Calculated properties

compound  space group  case  functional  remark  result
MgIrGa  I212121  -  DFT-r2SCAN  -  modulus of the iridium nuclear quadrupole coupling e²Qq/h 592 MHz; Ir NQR frequency ν_NQR (highest line) 296 MHz
tetragonal AgCaSr₂Ba  P4/mmm  -  DFT-r2SCAN  -  EFG tensor eigenvalue V_zz for Ag -2.14 ×10²¹ V/m²; η of the EFG at Ag 0.00
sapphire (Al₂O₃)  -  substitutional Fe impurity at the Al site, at the allowed chemical potentials that minimize its formation energy  r²SCAN with HSE06 band edges  -  ΔE_f(q = +2) with the Fermi energy at the VBM -2.68 eV; ΔE_f(q = +1) with the Fermi energy at the VBM -1.43 eV; ΔE_f(q = 0) with the Fermi energy at the VBM 0.58 eV
tetragonal CoFeSc₄  P4/mmm  -  r²SCAN with spin–orbit coupling  -  magneto-crystalline anisotropy energy density K_MCA -0.030 MJ/m³; magnetic anisotropy ΔE -0.011 meV per magnetic atom
SrCrSi4O10  P4/ncc  at 300 K  r²SCAN+U  -  median phonon scattering time for heat-carrying modes in the direction of best heat conduction 0.91 ps
orthorhombic Ga₄PtRhSr₂  Amm2  -  DFT-r2SCAN  -  EFG tensor eigenvalue V_zz for Pt 19.9 ×10²¹ V/m²; η of the EFG at Pt 0.34
monoclinic Ta₂Sr₃O₈  C2/c  -  DFT-r2SCAN  -  m*_pol (electron) 9.9 mₑ
tetragonal MgSrSbF  P4/nmm  F on the Sb site, at the allowed chemical potentials that minimize its formation energy  r²SCAN with HSE06 band edges  -  ΔE_f(q = +2) with the Fermi energy at the VBM 0.09 eV
monoclinic Au₂K₂Se₃  C2/c  -  r²SCAN+rVV10  -  EFG tensor eigenvalue V_zz for Au -49.8 ×10²¹ V/m²; η of the EFG at Au 0.02
orthorhombic CoZr₂P  Amm2  -  DFT-r2SCAN  With all its spins parallel, the crystal lies 15 meV per spin above this order in r2SCAN, which is far less than in the model. So its spins don't follow the model, and none of these values can be relied on  θ_CW -62 K
hexagonal NiMoP₂  P6₃/mmc  conduction-band electrons  r²SCAN with spin–orbit coupling  The undoped crystal's own electrons and holes change the coefficient by 10 μV/K or more up to 10²¹ per cm³ at 300 K, up to 10²¹ at 600 K and up to 10²¹ at 900 K, and the second set's often at heavier doping and lower temperature too. Those values hang on the overlap, and on giving electrons and holes the same relaxation time. r2SCAN can close a real gap. HSE06 gives these bands no gap  Seebeck coefficient S at T = 300 K and doping concentration 1e+18 cm⁻³ -1 uV/K; Seebeck coefficient S at T = 300 K and doping concentration 1e+19 cm⁻³ -1 uV/K; Seebeck coefficient S at T = 300 K and doping concentration 1e+20 cm⁻³ -1 uV/K; Seebeck coefficient S at T = 300 K and doping concentration 1e+21 cm⁻³ -2 uV/K
tetragonal OsAgBa₂O₆  I4/m  recoil-free γ-ray resonance absorption by osmium-189  DFT-r2SCAN  -  e²qQ for Os 15.82 mm/s; EFG tensor eigenvalue V_zz for Os 22.2 ×10²¹ V/m²; η of the EFG at Os 0.55